{"compound": "α-cristobalite SiO2(101) with 4.9 single silanols per nm²", "system": "band of the skeletal bend at C bonded to Mo and O (mixed with the skeletal bend at Mo bonded to five C and O; antisymmetric Mo-C stretch of C bonded to Mo and O; the 4th highest in wavenumber of 4 such; 5 modes per cell) at the reacting site after the step Mo(CO)6 → Mo(CO)5* + CO, 1.6 nm² cell", "method": "GGA-PBEsol", "remark": "not checked against measurements; the product may have lower forms; less sure, as it couples to atoms that were held; rough, from few k-points", "sum of the two in-plane components of the infrared intensity per cell [km/mol]": 170}